crystal; space group; theory; shortest Sn–Sb bond length [Å]; shortest Na–Sb bond length [Å]
NaSn2Sb2; R-3m; r2SCAN+rVV10; 2.88; 3.27